First-principles data

crystal  case  method  remark  result
amorphous ternary oxide containing gallium and zinc in a mole ratio of 1 to 5  Zn atom (bonded to 4 O; to 5 O without the defect; 3.85 Å from the defect) at interstitial H (charge +1; as a hydroxyl; nearest metals Zn at 2.4 Å, Zn at 2.5 Å, Zn at 2.5 Å, Zn at 2.6 Å and Zn at 2.8 Å)  r²SCAN  such values missed their lab check; a learned potential made the glass; includes a lasting rearrangement of the glass  C_Q(⁶⁷Zn) -15.0 MHz; quadrupole asymmetry parameter η 0.66
amorphous ternary oxide containing gallium and zinc in a mole ratio of 1 to 1  Zn atom (bonded to 5 O; 3.97 Å from the defect) at interstitial H (charge +1; as a hydroxyl; nearest metals Ga at 2.4 Å, Zn at 2.6 Å, Zn at 2.6 Å, Ga at 2.6 Å and Zn at 2.7 Å)  r²SCAN  such values missed their lab check; a learned potential made the glass  C_Q(⁶⁷Zn) 20.2 MHz; quadrupole asymmetry parameter η 0.39
amorphous In-Zn oxide (In:Zn = 1:5)  Zn atom (bonded to 4 O; 3.96 Å from the defect) at interstitial H (charge +1; as a hydroxyl; nearest metals Zn at 2.3 Å, Zn at 2.4 Å, Zn at 2.5 Å, Zn at 2.5 Å and Zn at 2.8 Å)  LAK on r2SCAN geometries  such values missed their lab check; a learned potential made the glass  C_Q(⁶⁷Zn) 23.4 MHz
amorphous In-Ga-Zn oxide (In:Ga:Zn = 5:1:6)  Zn atom (bonded to 3 O at 1.86 to 1.93 Å), defect-free, quenched sample 5  r2SCAN with semicore states  such values missed their lab check; a learned potential made the glass  C_Q(⁶⁷Zn) 50.9 MHz
amorphous In-Ga-Zn oxide (In:Ga:Zn = 3:1:2)  Zn atom (bonded to 4 O; 3.50 Å from the defect) at an O vacancy (charge 0; the missing O was bonded to 3 In; nearest metals In at 1.9 Å, In at 1.9 Å, In at 2.3 Å, Zn at 3.5 Å and Zn at 3.5 Å)  HSE06 on r2SCAN geometries  such values missed their lab check; a learned potential made the glass; the sign means little, as η is near 1  C_Q(⁶⁷Zn) 21.4 MHz
a-In–Ga–Zn–O with cation ratio In:Ga:Zn = 1:3:6  Zn atom (bonded to 4 O at 1.92 to 2.11 Å) (the lower in coupling of 2 such), defect-free, quenched sample 7  r2SCAN with semicore states  such values missed their lab check; a learned potential made the glass  C_Q(⁶⁷Zn) 29.2 MHz
amorphous ternary oxide containing indium and zinc in a mole ratio of 1 to 2  Zn atom (bonded to 4 O; 3.79 Å from the defect) at interstitial H (charge -1; as H on metal; nearest metals Zn at 1.8 Å, In at 2.0 Å, Zn at 2.8 Å, Zn at 3.0 Å and In at 3.0 Å)  HSE06 on r2SCAN geometries  such values missed their lab check; a learned potential made the glass; usually not the lowest form at this charge  C_Q(⁶⁷Zn) -13.1 MHz
a-In–Ga–Zn–O with cation ratio In:Ga:Zn = 1:1:2  Zn atom (bonded to 4 O; 2.92 Å from the defect) at interstitial H (charge -1; as a hydroxyl; nearest metals Zn at 2.4 Å, Zn at 2.5 Å, Zn at 2.5 Å, Ga at 2.5 Å and Zn at 2.9 Å)  HSE06 on r2SCAN geometries  such values missed their lab check; a learned potential made the glass; it may ionize in a larger cell; metals trap two of the electrons, and in HSE06 such forms are almost never as stable as charge +1  C_Q(⁶⁷Zn) -8.6 MHz
amorphous In-Zn oxide (In:Zn = 1:3)  Zn atom (neighbours O at 1.94, 1.97 and 2.20 Å; H at 1.61 Å; nearest metal Zn at 2.76 Å; 1.61 Å from the defect) at interstitial H (charge -1; as H on metal; nearest metals Zn at 1.6 Å, In at 1.9 Å, Zn at 2.7 Å, Zn at 3.0 Å and Zn at 3.1 Å)  HSE06 on r2SCAN geometries  such values missed their lab check; a learned potential made the glass; usually not the lowest form at this charge  C_Q(⁶⁷Zn) 28.3 MHz; quadrupole asymmetry parameter η 0.32
a-In–Ga–Zn–O with cation ratio In:Ga:Zn = 1:1:4  Zn atom (bonded to 4 O; 2.90 Å from the defect) at an O vacancy with one H 2.9 Å away (charge -1; as H on metal; the missing O was bonded to 4 Zn; the metals nearest to the vacant site are Zn at 1.1 Å, Zn at 1.6 Å, Zn at 2.2 Å, Zn at 3.2 Å and Zn at 3.3 Å)  LAK on r2SCAN geometries  such values missed their lab check; a learned potential made the glass; metals trap two of the electrons, and in HSE06 such forms are almost never as stable as charge +1; includes a lasting rearrangement of the glass  C_Q(⁶⁷Zn) 20.2 MHz
amorphous ternary oxide containing indium and zinc in a mole ratio of 2 to 1  Zn atom (bonded to 4 O; 2.67 Å from the defect) at an O vacancy holding one H (charge +1; as H on metal; the missing O was bonded to 3 In and 1 Zn; nearest metals In at 2.1 Å, In at 2.2 Å, In at 2.5 Å, Zn at 2.7 Å and In at 3.6 Å)  r²SCAN  such values missed their lab check; a learned potential made the glass; includes a lasting rearrangement of the glass  C_Q(⁶⁷Zn) 34.8 MHz; quadrupole asymmetry parameter η 0.68
a-In–Ga–Zn–O with cation ratio In:Ga:Zn = 1:3:2  Zn atom (bonded to 4 O; 3.92 Å from the defect) at interstitial H (charge -1; as H on metal; nearest metals In at 1.9 Å, Ga at 1.9 Å, Zn at 2.0 Å, Ga at 3.1 Å and Ga at 3.3 Å)  r²SCAN  such values missed their lab check; a learned potential made the glass; usually not the lowest form at this charge  C_Q(⁶⁷Zn) 25.4 MHz; quadrupole asymmetry parameter η 0.25
a-In–Ga–Zn–O with cation ratio In:Ga:Zn = 2:3:1  Zn atom (bonded to 5 O at 1.88 to 2.50 Å), defect-free, quenched sample 4  r2SCAN with semicore states  such values missed their lab check; a learned potential made the glass  C_Q(⁶⁷Zn) -24.5 MHz
amorphous ternary oxide containing gallium and zinc in a mole ratio of 1 to 2  Zn atom (bonded to 4 O and 1 H; to 4 O without the defect; 1.82 Å from the defect) at an O vacancy holding one H (charge -1; as H on metal; the missing O was bonded to 4 Zn; nearest metals Zn at 1.8 Å, Zn at 1.8 Å, Zn at 2.0 Å, Zn at 2.2 Å and Ga at 3.1 Å)  LAK on r2SCAN geometries  such values missed their lab check; a learned potential made the glass; it may ionize in a larger cell; metals trap two of the electrons, and in HSE06 such forms are almost never as stable as charge +1  C_Q(⁶⁷Zn) -13.2 MHz
amorphous ternary oxide containing gallium and zinc in a mole ratio of 2 to 1  Zn atom (bonded to 5 O; to 6 O without the defect; 2.97 Å from the defect) at an O vacancy with one H 2.5 Å away (charge -1; as H on metal; the missing O was bonded to 2 Ga and 2 Zn; the metals nearest to the vacant site are Zn at 1.6 Å, Ga at 2.1 Å, Ga at 2.2 Å, Zn at 2.4 Å and Ga at 3.6 Å)  r²SCAN  such values missed their lab check; a learned potential made the glass; metals trap two of the electrons  C_Q(⁶⁷Zn) 21.5 MHz; quadrupole asymmetry parameter η 0.44
amorphous In-Ga-Zn oxide (In:Ga:Zn = 1:4:1)  Zn atom (bonded to 4 O at 1.91 to 1.98 Å), defect-free, quenched sample 7  LAK on r2SCAN geometries  such values missed their lab check; a learned potential made the glass  C_Q(⁶⁷Zn) 17.1 MHz
amorphous ternary oxide containing indium and zinc in a mole ratio of 5 to 1  Zn atom (bonded to 4 O; 3.73 Å from the defect) at an O vacancy holding one H (charge -1; as H on metal; the missing O was bonded to 4 In; nearest metals In at 1.9 Å, In at 2.0 Å, In at 2.3 Å, In at 2.9 Å and Zn at 3.7 Å)  r²SCAN  such values missed their lab check; a learned potential made the glass; it may ionize in a larger cell; metals trap two of the electrons, and in HSE06 such forms are almost never as stable as charge +1  C_Q(⁶⁷Zn) -18.7 MHz; quadrupole asymmetry parameter η 0.41
a-In–Ga–Zn–O with cation ratio In:Ga:Zn = 10:1:1  Zn atom (neighbours O at 1.94, 1.94, 1.96 and 2.17 Å; nearest metal In at 2.97 Å; 2.18 Å from the defect) at an O vacancy (charge +2; the missing O was bonded to 2 In and 2 Zn; nearest metals Zn at 2.2 Å, In at 2.3 Å, In at 2.5 Å, Zn at 2.5 Å and In at 3.4 Å)  r²SCAN  such values missed their lab check; a learned potential made the glass  C_Q(⁶⁷Zn) 32.6 MHz; quadrupole asymmetry parameter η 0.54